We ran GGA-PBEsol on a (001) slab of tetragonal beryllium oxide [P4₂/mnm, #136] (t_film = 12.1 Å) and found that its electron affinity χ is 1.51 eV. Experimentally, BeO (P63mc) has an electron affinity of 1.5 eV.